formula  symmetry  case  functional  remark  surface formation energy [J m-2]  expt.
CuSnSbSe3  P21/m  (001) surface, 8.7 Å film  r2SCAN meta-GGA  doubtful: it includes the strain energy of another functional's geometry  0.10  -
(110) Heusler MgPd2Sb surface  -  film thickness 4.6 Å  PET-MAD-S 1.6 (machine-learned potential)  -  0.77  -
(010) Ca3Mg2Ga surface  Cmmm, #65  film thickness 16.1 Å  r2SCAN meta-GGA  -  0.65  -
(101) Sc5RhPd4 surface  P4/mmm, #123  film thickness 12.8 Å  HSE06 hybrid DFT  doubtful: it includes the strain energy of another functional's geometry  1.68  -
Hf2PSe  R3m  (11-20) surface, 7.2 Å film  r2SCAN meta-GGA  -  1.32  -
Zr2RhAu6  C2/m  (010) surface, 7.7 Å film  HSE06 hybrid DFT  doubtful: it includes the strain energy of another functional's geometry  1.56  -
(0001) Sr3CoC3N3 surface  P6_3/m, #176  film thickness 8.0 Å  DFT (PBEsol)  -  0.67  -
(100) TiRuSi surface  Pnma, #62  film thickness 6.0 Å  HISS  doubtful: it includes the strain energy of another functional's geometry  3.01  -
Ni  Fm-3m  (110) surface, 7.3 Å film  WC  doubtful: it includes the strain energy of another functional's geometry  2.67  Ni (Fm-3m): mean surface energy = 2.28 J/m² (solid-vapor surface)
GaAlAsSb  Pmc21  (010) surface, 21.6 Å film  DFT (PBEsol)  -  0.50  -
(100) Y3CTe surface  Cmcm, #63  film thickness 7.6 Å  r2SCAN meta-GGA  -  1.18  -
(10-11) V4Cr surface  R-3m, #166  film thickness 13.8 Å  DFT (PBEsol)  -  3.15  -